First-principles data

optB86b-vdW gives Sb4Te3S3 (Cm) a density ρ of 5.62 g/cm3 and a decomposition energy ΔEd (compound minus competing phases) of 17 meV per atom. r2SCAN gives K₂SiAs₂ (Ibam, orthorhombic) a density ρ of 2.87 g/cm3, a decomposition energy ΔEd (compound minus competing phases) of -90 meV per atom and a cohesive energy Ec of 3.01 eV per atom. r2SCAN+rVV10 predicts that ZrTiSe4 (P2/m) has a density ρ of 5.27 g/cm3, a decomposition energy ΔEd (compound minus competing phases) of 19 meV per atom, a cohesive energy Ec of 5.02 eV per atom and an electronic DOS g(EF) of 0.02 per eV per atom. Experiment gives Sc2S3 (Fddd) a density of 2.91 g/cm³ and a cohesive energy of 5.71 eV per atom (heats of formation). r2SCAN predicts that Sc2S3 (Fddd) has a density ρ of 2.89 g/cm3, a decomposition energy ΔEd (compound minus competing phases) of -126 meV per atom and a cohesive energy Ec of 5.58 eV per atom. Experimentally, ThSiTe (tetragonal, P4/nmm) has a density of 7.97 g/cm³ (powder, directly measured). r2SCAN gives ThSiTe (I4/mmm) a density ρ of 7.98 g/cm3, a decomposition energy ΔEd (compound minus competing phases) of 32 meV per atom, a cohesive energy Ec of 5.30 eV per atom and an electronic DOS g(EF) of 0.20 per eV per atom. r2SCAN predicts that AgMn₄O₈ (I4/m, tetragonal) has a density ρ of 5.67 g/cm3, a decomposition energy ΔEd (compound minus competing phases) of 15 meV per atom, a cohesive energy Ec of 4.80 eV per atom and an electronic DOS g(EF) of 0.32 per eV per atom. r2SCAN gives NdScGe (I4/mmm, tetragonal) a density ρ of 5.84 g/cm3, a decomposition energy ΔEd (compound minus competing phases) of -47 meV per atom and an electronic DOS g(EF) of 0.49 per eV per atom. r2SCAN predicts that CaNiF6 (R-3) has a density ρ of 3.45 g/cm3, a decomposition energy ΔEd (compound minus competing phases) of -95 meV per atom and a cohesive energy Ec of 4.15 eV per atom. r2SCAN+rVV10 gives Rb₂SnAs₂ (Ibam, orthorhombic) a density ρ of 4.07 g/cm3, a decomposition energy ΔEd (compound minus competing phases) of -7 meV per atom and a cohesive energy Ec of 2.80 eV per atom. r2SCAN+rVV10 gives AuIn₃₂As₇P₂₄ (Cmm2, orthorhombic) a density ρ of 5.11 g/cm3, a decomposition energy ΔEd (compound minus competing phases) of 36 meV per atom and a cohesive energy Ec of 3.36 eV per atom. r2SCAN predicts that CaAg₂Cd₉ (I4₁/amd, tetragonal) has a density ρ of 8.00 g/cm3, a decomposition energy ΔEd (compound minus competing phases) of 11 meV per atom, a cohesive energy Ec of 1.60 eV per atom and an electronic DOS g(EF) of 0.37 per eV per atom. r2SCAN+rVV10 predicts that GaSn₂Bi (I-42d, tetragonal) has a density ρ of 6.44 g/cm3, a decomposition energy ΔEd (compound minus competing phases) of 52 meV per atom, a cohesive energy Ec of 3.08 eV per atom and an electronic DOS g(EF) of 0.09 per eV per atom. r2SCAN+D4 gives AuGeTe (Pmn2₁, orthorhombic) a density ρ of 8.50 g/cm3, a decomposition energy ΔEd (compound minus competing phases) of 42 meV per atom and an electronic DOS g(EF) of 0.32 per eV per atom. r2SCAN predicts that α-NaFeO2-type SrHfN2 (R-3m) has a density ρ of 8.57 g/cm3, a decomposition energy ΔEd (compound minus competing phases) of 12 meV per atom and a cohesive energy Ec of 6.06 eV per atom. r2SCAN+rVV10 gives Rb3NbTe2Se2 (Pnma) a density ρ of 4.14 g/cm3, a decomposition energy ΔEd (compound minus competing phases) of -3 meV per atom and a cohesive energy Ec of 3.63 eV per atom. r2SCAN predicts that calcite-type InBO₃ has a density ρ of 5.50 g/cm3, a decomposition energy ΔEd (compound minus competing phases) of -90 meV per atom and a cohesive energy Ec of 5.68 eV per atom.